First-principles data

With r2SCAN+rVV10, we obtain for In2Pa2Se5 [Cmce, orthorhombic] a cell volume per atom of 27.4 Å³ per atom.
Calculations on CaInGa [P63mc, hexagonal] with r²SCAN yield a Ga 4p PDOS per atom integrated over occupied states of 2.6 and a barycentre of the filled part of the Ga 4p band referenced to the Fermi energy of -2.80 eV.